Calculated properties

Hf3VC2Si2 (P3m1)
functional: PBEsol+DMFT
largest lasting moment of a d shell in the paramagnet: 0.399 μB
largest instantaneous moment of a d shell: 1.834 μB
mass enhancement of the quasiparticles: 1.230

Fe6Co4NiPt (C2/m)
functional: PBEsol+DMFT
largest lasting moment of a d shell in the paramagnet: 2.321 μB
largest instantaneous moment of a d shell: 2.626 μB

TiNbWAg (Pmmm)
functional: PBEsol+DMFT
largest lasting moment of a d shell in the paramagnet: 0.156 μB
largest instantaneous moment of a d shell: 1.748 μB
mass enhancement of the quasiparticles: 1.115

CaRu2GeAs (I4mm)
functional: PBEsol+DMFT
largest lasting moment of a d shell in the paramagnet: 0.077 μB
largest instantaneous moment of a d shell: 1.432 μB
mass enhancement of the quasiparticles: 1.124

YTiCu (P4/nmm)
functional: PBEsol+DMFT
largest lasting moment of a d shell in the paramagnet: 0.307 μB
largest instantaneous moment of a d shell: 1.703 μB
mass enhancement of the quasiparticles: 1.244

Mn2Fe2HfZrSi4 (C222)
functional: PBEsol+DMFT
largest lasting moment of a d shell in the paramagnet: 2.537 μB
largest instantaneous moment of a d shell: 2.923 μB

Ta2V3Cr (R-3m)
functional: PBEsol+DMFT
largest lasting moment of a d shell in the paramagnet: 0.103 μB
largest instantaneous moment of a d shell: 1.980 μB
mass enhancement of the quasiparticles: 1.154

IrNiSn4 (P4/mmm)
functional: PBEsol+DMFT
largest lasting moment of a d shell in the paramagnet: 0.027 μB
largest instantaneous moment of a d shell: 0.955 μB
mass enhancement of the quasiparticles: 1.055

YCo2Ni2Sn (Cmmm)
functional: PBEsol+DMFT
largest lasting moment of a d shell in the paramagnet: 0.793 μB
largest instantaneous moment of a d shell: 1.575 μB
mass enhancement of the quasiparticles: 2.258

NiSnO3 (R-3)
functional: PBEsol+DMFT
largest lasting moment of a d shell in the paramagnet: 1.891 μB
largest instantaneous moment of a d shell: 1.921 μB

WPt2Ni (I-4m2)
functional: PBEsol+DMFT
largest lasting moment of a d shell in the paramagnet: 0.068 μB
largest instantaneous moment of a d shell: 1.038 μB
mass enhancement of the quasiparticles: 1.106

SnCoGe (F-43m)
functional: PBEsol+DMFT
largest lasting moment of a d shell in the paramagnet: 0.098 μB
largest instantaneous moment of a d shell: 1.331 μB
mass enhancement of the quasiparticles: 1.217